DFT (r2SCAN) run on HfNiSn (P63mc, #186), no spin finished: bulk modulus = 127 GPa
r²SCAN+rVV10 run on Cs2MgI4 (I4/mmm, #139) finished: total magnetic moment per atom = 0.00 Bohr magnetons per atom
rev-vdW-DF2 run on LiHfPtIn (F-43m, #216) finished: ρ = 12.16 g/cm^3, formation energy with respect to competing phases = -5 meV per atom
DFT (r2SCAN) run on Y3Co3Sb4 (Fdd2, #43) finished: total magnetic moment per atom = 0.00 Bohr magnetons per atom